Task: estimate the PET-MAD-S 1.6 (machine-learned potential) result for Li6AgPdGa4Al6 (space group No. 189).
Answer: energy of formation -0.3 eV/atom

Q: What does GGA-PBEsol give for substitutional calcium on the strontium site in CrB-type strontium monogermanide (space group No. 63) (site fraction 1/16)?
A: The density of states within about 0.4 eV of the Fermi level is 0.418 states/eV per atom.

Q: What does GGA-PBEsol give for CdCo2F6 (space group P-31m)?
A: The lowest optical phonon at the zone centre (negative if imaginary) is 103.6 cm⁻¹.

Q: What does r²SCAN give for Mg substituting for Nb (11-fold site) in Nb5Si3 (space group Fmmm) (1 in 20)?
A: The density of states within about 0.4 eV of the Fermi level is 0.360 states/eV per atom.

Q: What does r²SCAN give for neutral interstitial gallium in La2ZnGa2 (space group No. 12) (30-atom supercell)?
A: The density of states within about 0.4 eV of the Fermi level is 0.569 states/eV per atom.

Task: estimate the r²SCAN+SOC result for the (110) ordered Zr0.8Ti0.2N surface (space group No. 87) (15.1 Å slab).
Answer: work function 2.2 eV

Task: estimate the HSE result for the (110) Ta3Mo2 surface (space group No. 139) (6.8 Å slab).
Answer: density of states within about 0.2 eV of the Fermi level 0.702 states/eV per atom

Task: estimate the HSE result for substitutional tin on the aluminum site in AgAlSiS4 (space group No. 82) (site fraction 1/5) (remark: doubtful).
Answer: calculated widest gap near the Fermi level 1.371 eV

Task: estimate the PET-MAD-S 1.6 (machine-learned potential) result for SrMgSe2 (space group No. 166).
Answer: lowest optical phonon at the zone centre (negative if imaginary) 119.3 cm⁻¹

Q: What does r²SCAN+SOC give for a (11-20)-oriented surface of SrTiF6 (strontium hexafluorotitanate) (space group No. 166) (3.6 Å slab) (remark: doubtful: it includes the strain energy of another functional's geometry)?
A: The surface energy is 0.3 J/m2.

Q: What does HSE12s give for a neutral missing calcium atom in Ca2Rh3Zn (space group No. 166) (24-atom supercell)?
A: The density of states within about 0.4 eV of the Fermi level is 0.464 states/eV per atom.

Task: estimate the HSE result for TiNi6Ga (space group P4/mmm).
Answer: density of states within about 0.4 eV of the Fermi level 0.505 states/eV per atom